Formula	Symmetry	System	Functional	d_min(V–P), q = +1 [Å]	Magnitude of the V displacement from its lattice site for defect charge +1 [Å]	d_min(V–P), q = 0 [Å]	Magnitude of the V displacement from its lattice site for defect charge 0 [Å]	d_min(V–P), q = -1 [Å]	Magnitude of the V displacement from its lattice site for defect charge -1 [Å]
InAlP2	P-4m2	vanadium (V, which isn't a vacancy) on In's site	r2SCAN	2.36	0.02	2.40	0.02	2.43	0.04